First-principles data

## monoclinic Na<sub>2</sub>Lu<sub>4</sub>Si<sub>8</sub>PN<sub>17</sub> (space group Cm)
r²SCAN results
electronic permittivity by r2SCAN: 4.41

## tetragonal ordered BeSn<sub>0.5</sub>Si<sub>0.5</sub>As<sub>2</sub> (space group I-4)
r²SCAN results
electronic permittivity by r2SCAN: 10.60

## rhombohedral ordered CdTe<sub>0.5</sub>Se<sub>0.5</sub> (space group R3m)
r²SCAN results
electronic permittivity by r2SCAN: 7.25

## orthorhombic CuBeAlSiPN<sub>5</sub> (space group C222<sub>1</sub>)
r²SCAN results
electronic permittivity by r2SCAN: 5.06